DFT results

formula	space group	method	average DOS within approximately ±0.2 eV of the Fermi level [states/eV per atom]
Ga3BN2As2	Cm	PBEsol+D3(BJ)	0.068